Calculated properties

## pre-reactive complex for gas-phase ligand exchange between AlH(CH3)2 and SiH(CH3)3 to form AlH2(CH3) and Si(CH3)4, singlet state
ωB97X-D3(BJ) results
S − S(separated reactants) at 298 K and 1 bar: -147.6 J/(mol K)
r(Al–Si) for the extra bond linking the two reactants: 3.09 Å
Al-Si Mayer bond order (extra bond between the reactants): 0.13
Hirshfeld partial charge summed over the first reactant's atoms: -0.18 e

## pre-reaction complex of the gas-phase oxygen-atom transfer MoBr4 + N2O → MoOBr4 + N2, S = 1
ωB97X-D3(BJ) results
S − S(separated reactants) at 298 K and 1 bar: -126.3 J/(mol K)
Hirshfeld partial charge summed over the first reactant's atoms: -0.10 e
fragment spin population of reactant 1: 1.99

## post-reaction complex of the gas-phase protolysis Ni(CH2CHCH2)2 + CH3SH → Ni(CH2CHCH2)(CH3S) + CH3CHCH2, singlet state
ωB97X-D3(BJ) results
S − S(separated reactants) at 298 K and 1 bar: -152.8 J/(mol K)
Hirshfeld partial charge summed over the first reactant's atoms: 0.20 e

## reactant complex of the gas-phase abstraction Ru(cod)(CO)3 + NH2 → Ru(cyclo[CH2CH2CHCHCH2CHCHCH])(CO)3 + NH3, doublet; cod: 1,5-cyclooctadiene
ωB97X-D3(BJ) results
S − S(separated reactants) at 298 K and 1 bar: -105.4 J/(mol K)
Hirshfeld partial charge summed over the first reactant's atoms: -0.02 e
fragment spin population of reactant 1: 0.01

## the reactant complex of the gas-phase abstraction W((CH3)3CN)2(N(CH3)2)2 + CH3 → W((CH3)3CN)2(CH3NCH2)(N(CH3)2) + CH4, doublet
ωB97X-D3(BJ) results
S − S(separated reactants) at 298 K and 1 bar: -108.6 J/(mol K)
Hirshfeld partial charge summed over the first reactant's atoms: 0.00 e
fragment spin population of reactant 1: 0.04

## product complex of the gas-phase reaction Ti(N(CH3)2)4 + SiH3NHSiH3 → Ti(N(SiH3)2)(N(CH3)2)3 + HN(CH3)2, singlet; second reactant: a molecular model of an imide bridge; surface modeled: silicon nitride
ωB97X-D3(BJ) results
S − S(separated reactants) at 298 K and 1 bar: -222.4 J/(mol K)
Hirshfeld partial charge summed over the first reactant's atoms: 0.23 e

## an intermediate of the gas-phase oxidative addition Ir(C2H4)(acac) + CH4 → IrH(C2H4)(acac)(CH3), singlet, with both the old and the new bonds; acac: acetylacetonate
ωB97X-D3(BJ) results
S − S(separated reactants) at 298 K and 1 bar: -136.8 J/(mol K)
Hirshfeld partial charge summed over the first reactant's atoms: -0.11 e

## pre-reaction complex of the gas-phase protolysis NiClF + HF → NiF2 + HCl, S = 1
ωB97X-D3(BJ) results
S − S(separated reactants) at 298 K and 1 bar: -116.3 J/(mol K)
r(F–H) for the extra bond linking the two reactants: 1.57 Å
F-H Mayer bond order (extra bond between the reactants): 0.14
Hirshfeld partial charge summed over the first reactant's atoms: -0.05 e
fragment spin population of reactant 1: 1.96